Calculated properties

Crystal, Symmetry, Functional, Enthalpy of formation [eV per atom]
CsNa2CuS2, P4mm, DFT (PBEsol), -0.53